Calculated properties

## ordered PbS0.4Se0.6 (space group I4/mmm, No. 139), -1.5% biaxial strain in the (001) plane
PBEsol results
energy relative to the unstrained cell: 6.187 meV/atom
mean in-plane stress, positive in tension: -2.506 GPa

## ordered Sn0.5Si0.5O2 (space group P2/c, No. 13)
WC results
mean electron mass: 0.28 electron masses

## Rb2MoOBr5 (space group I4mm, No. 107), on the lattice of Cs2MoOBr5
LDA results
largest spin moment on one atom: 0.810 μB

## CaCu (space group Cmcm, No. 63), on the lattice of SrCu
BEEF-vdW results
remark: without LO-TO splitting
top optical phonon: 143 cm⁻¹

## ordered Cd0.5Hg0.5Se0.5Te0.5 (space group I212121, No. 24)
PET-MAD-S 1.6+D3(BJ) (machine-learned potential) results
remark: without LO-TO splitting
top optical phonon: 176 cm⁻¹

## ScAg3As2O8 (space group C2/m, No. 12), at 4 GPa
HSE06 results
calculated smallest direct gap: 2.925 eV

## Y3Cu2 (space group Cmmm)
PBEsol results
remark: without LO-TO splitting
top optical phonon: 177 cm⁻¹

## Sr2CdO3 (space group I4/mmm, No. 139), at 16 GPa
HSE06 results
calculated band gap: 3.35 eV